DFT results

1. substrate-free HfO$_{2}$ film 8 cation layers thick, cut parallel to the (112) plane of the tetragonal P42/nmc crystal, indexed with a = 3.6 Å, b = 3.6 Å, c = 5.2 Å, coverage of 3 NH$_{3}$ per 36 Å² on each surface: r2SCAN+rVV10 (remark: not checked against measurements; the film left that phase as it relaxed, and what it became depends on the search) excess energy per surface area (mean of both faces, relative to the crystal and free NH3 at 0 K) 0.045 J/m²